| crystal | case | theory | remark | infrared band strength per cell, summed over the two in-plane axes [km/mol] |
|---|---|---|---|---|
| clean Si(001)-2×1 | band of the Si-C stretch of CH3 bonded to Si (mixed with the wag of SiH2 bonded to C and Si; one mode per cell) at the reacting site after the step SiH3CH3(g) → SiH2CH3* + H* (at the two atoms of one dimer (bare Si and bare Si)), 2.4 nm² cell | DFT (PBEsol) | not checked against measurements; the product may have lower forms; rough, from few k-points | 6.7 |